Computed values

Crystal, Symmetry, Theory, Result
Y6Ni2Rh, Immm, r2SCAN, mean atoms-in-molecules (AIM) basin volume for Y 20.7 Å3; mean atoms-in-molecules (AIM) basin volume for Ni 25.7 Å3; mean atoms-in-molecules (AIM) basin volume for Rh 38.6 Å3
tetragonal Pd4Cu5Ag, "P4/mmm, no. 123", r2SCAN, interband contribution to ε_2 at 0.5 eV 18; interband contribution to ε_2 at 0.75 eV 24; interband contribution to ε_2 at 1 eV 37; interband contribution to ε_2 at 1.25 eV 33; interband contribution to ε_2 at 1.5 eV 25; interband contribution to ε_2 at 2 eV 17